rocksalt HfN was studied in r²SCAN, where its phonon-limited resistivity at 300 K along the best direction equals 15.64 μΩ cm.
Within r²SCAN+rVV10, Zn2In2S5 (R3m) is found to have a net magnetic moment of 0.0 μB/atom.
Within r²SCAN, rhombohedral LaCuO3 is found to have a density of 7.24 g/cm³ and a cohesive energy of 5.54 eV/atom.
Within r²SCAN+rVV10, the (110) facet of LiRuIn2 (Fm-3m) is found to have a work function of 4.3 eV.
Within r²SCAN, Pb3SnO8 (P3_221) is found to have a volume of 16 Å³/atom.
Within r²SCAN+rVV10, PdSe (P42/m) is found to have a width of the hyperbolic range of photon energy of 0.00 eV, a chroma C* of 2, a lightness L* of 74, a redness a* of 2, a yellowness b* of 0.0 and a share of sunlight that a flat surface absorbs of 51 %.
Within r²SCAN, KGe2N3 (Cmc2_1) is found to have a density of 4.80 g/cm³, an energy above competing phases of -69 meV/atom and a cohesive energy of 4.09 eV/atom.
MgSn2O5 (Cmcm) was studied in r²SCAN, harmonic, where its lowest optical phonon at Γ (negative if imaginary) by r2SCAN equals 88 cm⁻¹, its highest phonon at Γ without the LO shift by r2SCAN equals 754 cm⁻¹, its lowest phonon among the waves that double the cell (negative if imaginary) by r2SCAN equals 57 cm⁻¹, its most imaginary phonon (negative, or 0 if there is none) by r2SCAN equals 0 cm⁻¹, its top of the phonon spectrum by r2SCAN equals 767 cm⁻¹ and its mean phonon frequency by r2SCAN equals 376 cm⁻¹.
CaBi2O(BO3)2 (P6_3/m) was studied in Meep, on r²SCAN+rVV10 with the gap of HSE06, where its efficiency of a flat lens's zone at 532 nm equals 39.9 %.
YGaTeO6 (P-31c) was studied in r²SCAN, where its lattice thermal conductivity in its best direction at 300 K by the Boltzmann equation in r2SCAN equals 11.62 W/(m K) and its rise in the lattice thermal conductivity in r2SCAN at 300 K with one isotope of each element equals 0.79 %.
Within r²SCAN+rVV10, SrMg2Sb2 (P-3m1) is found to have a lattice thermal conductivity in its best direction at 300 K by the Boltzmann equation in r2SCAN of 8.27 W/(m K).
Cu2MgSiTe3Se (Cm) was studied in r²SCAN+rVV10, where its volume equals 26 Å³/atom.
Within HSE, Cu2ZnGeTe2S2 (Pmn21) is found to have a calculated least direct gap of 1.60 eV and a calculated band gap with spin-orbit coupling of 1.34 eV.
The (20-21) facet of Hf6In2N (P-3m1) was studied in r²SCAN, where its work function equals 4.1 eV.
Within r²SCAN, the (221) surface of CaAg3Ga2 (Cmmm) is found to have a work function of 3.8 eV.
Within r²SCAN, quasi-harmonic to first order, Cr4GaAlC2 (P-6m2) is found to have a mean linear thermal expansion at 300 K by r2SCAN of 10.2 10⁻⁶/K, a mean linear thermal expansion from 300 to 1000 K by r2SCAN of 11.96 10⁻⁶/K, a mean Grüneisen parameter at 300 K by r2SCAN of 1.60 and a thermal pressure coefficient at 300 K by r2SCAN of 4.71 MPa/K.
Cd3In2Se6 (R3) was studied in r²SCAN+rVV10, where its volume equals 29 Å³/atom.
The (11-1) surface of Ca2Pt2Ge (C2/c) was studied in r²SCAN, where its work function equals 3.1 eV.
CsRbO6 (I4/mcm) was studied in r²SCAN+rVV10, where its density equals 3.41 g/cm³ and its cohesive energy equals 3.03 eV/atom.
Ag3Ga3SiSe8 (P-4) was studied in HSE, where its calculated least direct gap equals 2.04 eV, its density equals 5.19 g/cm³ and its energy above competing phases equals 6 meV/atom.
Mg3ZnS4 (P-43m) was studied in DD-r²SCANH with spin-orbit coupling, where its excess of the least direct gap over the band gap by DD-r2SCANH equals 0.00 eV.
Within r²SCAN, Li2Er2B2TeO10 (P2_1/c) (remark: 4f moments left out) is found to have a net magnetic moment of 0.0 μB/atom.
Within r²SCAN, CsSi3As3 (Pbam) is found to have a density of 3.74 g/cm³, an energy above competing phases of -56 meV/atom and a cohesive energy of 3.67 eV/atom.
K2Pd3S4 (Fddd) was studied in HSE06, on the structure from r²SCAN+rVV10, where its electronic permittivity in HSE06 equals 5.93.
K2CuTaSe4 (Fddd) was studied in r²SCAN+rVV10, where its calculated least direct gap equals 2.28 eV.
Within r²SCAN+rVV10, In4SnSe4 (Pa-3) is found to have a net magnetic moment of 0.0 μB/atom.
Na2In3Ge (P3m1) was studied in r²SCAN, where its root-mean-square Fermi velocity equals 6.41 10⁵ m/s, its plasma frequency along a equals 3.73 eV, its plasma frequency along b equals 3.73 eV and its plasma frequency along c equals 2.95 eV.
Within r²SCAN+D4, the (01-18) facet of Bi8S3 (R-3m) is found to have a surface energy of 0.5 J/m2.
Sr3(BO3)As (P6_3/mmc) was studied in phonons at Γ and the response to a field (r²SCAN+rVV10), where its static permittivity, as AMSET was given it equals 11.1 and its polar phonon's effective energy equals 35 meV.
ScSi2 (Cmmm) was studied in r²SCAN, from the optical spectrum, where its plasma energy of the free electrons equals 3.30 eV.
C49 TiSi2 (Cmcm) was studied in r²SCAN, from the optical spectrum, where its plasma energy of the free electrons equals 3.32 eV. In the lab, TiSi2 (Fddd) shows a plasma energy of 4.2 eV (optical).
Pd2Se3 (Pmmn) was studied in optB86b-vdW, where its formation energy equals -0.2 eV/atom.